compound  space group  theory  density of states at the Fermi level [per eV per atom]
Al3PtPd  P3m1  r²SCAN  0.17